First-principles data

With PET-OMat-S (machine-learned potential), we obtain for the (10-10) face of wurtzite CdS (18.1 Å thick layer) an E_surf of 0.32 J m-2.
With r2SCAN+D3(BJ), we obtain for a sheet of HfZr2Se6 in R-3, rhombohedral (N = 4 layers) an effective mass of electrons of 0.42 m_e.
Calculations on the (11-20) face of LiZnSb in P6_3mc, hexagonal (4.3 Å thick layer) with DFT-LDA yield an avg. NN distance r_NN of 2.576 Å, a film thickness measured between the outermost atomic centers of 2.501 Å and a shortest nearest-neighbor distance of 2.574 Å.
With hybrid DFT (HSE06), we obtain for Cd2GeSiO6 in R3, rhombohedral a calculated width of the largest electronic gap close to E_F of 3.811 eV and a calculated gap between the highest occupied and lowest unoccupied levels of 3.811 eV.